Simulation summary

α-Al2O3 (R-3c), substitutional hafnium on the aluminum site next to a native oxygen interstitial (Hf(Al)–O(i)), q = 0, S = 1/2, approximately C1 symmetry
functional: r²SCAN on HSE06 geometries
remark: this charge is never the stable one
net spin on all the Al atoms: -0.02 electrons
net spin on all the Hf atoms: 0.02 electrons
net spin on all the O atoms: 1.00 electrons

wurtzite AlN (P63mc), B on Al's site next to Mg on Al's site, charge 0, spin 1/2, about Cs symmetry
functional: DD-PBE0 on HSE06 geometries
net spin on all the Al atoms: 0.01 electrons
net spin on all the B atoms: 0.00 electrons
net spin on all the Mg atoms: 0.00 electrons
net spin on all the N atoms: 0.99 electrons

HfSiO4 (I41/amd), substitutional aluminum on the silicon site next to substitutional boron on the silicon site (Al(Si)–B(Si)), charge state -1, total spin 1/2, point group approx. Cs
functional: r²SCAN on HSE06 geometries
net spin on all the Al atoms: 0.00 electrons
net spin on all the B atoms: -0.02 electrons
net spin on all the Hf atoms: -0.02 electrons
net spin on all the O atoms: 1.04 electrons
net spin on all the Si atoms: 0.00 electrons

GaN, substitutional aluminum on the gallium site next to substitutional zinc on the gallium site (Al(Ga)–Zn(Ga)), q = 0, S = 1/2, approximately C1 symmetry
functional: PBEsol on HSE06 geometries
net spin on all the Al atoms: 0.00 electrons
net spin on all the Ga atoms: 0.01 electrons
net spin on all the N atoms: 0.96 electrons
net spin on all the Zn atoms: 0.03 electrons

monoclinic ZrO2, substitutional aluminum on the zirconium site next to interstitial hydrogen (Al(Zr)–H(i)), q = +1, S = 1/2, approximately C1 symmetry
functional: PBEsol on HSE06 geometries
remark: a lower, rearranged state exists
net spin on all the Al atoms: 0.00 electrons
net spin on all the H atoms: 0.00 electrons
net spin on all the O atoms: 1.02 electrons
net spin on all the Zr atoms: -0.02 electrons

bixbyite In2O3, substitutional aluminum on the indium site next to substitutional aluminum on the indium site (Al(In)–Al(In)), +1 charge state, spin-1/2, at In sites with 6 and 6 O neighbors at average distances of 2.18 and 2.19 Å respectively, near-C1 symmetry
functional: HSE
net spin on all the Al atoms: -0.01 electrons
net spin on all the In atoms: -0.01 electrons
net spin on all the O atoms: 1.03 electrons